Calculations on RuCo<sub>2</sub>NiSi<sub>8</sub> (Cm) with WC yield a density of states within about 0.4 eV of the Fermi level of 0.344 states/eV per atom. Calculations on the H<sub>i</sub><sup>×</sup> defect in Ti<sub>2</sub>CSn MAX phase (calculated in a cell of 32 atoms) with AM05 yield a density of states within about 0.4 eV of the Fermi level of 0.471 states/eV per atom.